Formula & Symmetry & Theory & Remark & Computed smallest direct gap [eV] \\
\hline
selenium(IV) oxide & P4_2/mnm & HSE06+D3(BJ) & doubtful & 1.270 \\